{"compound": "Hf1 Si1 Zr1", "space_group": "P63/mmc", "method": "HSE06", "ΔE_f [eV atom⁻¹]": -0.59}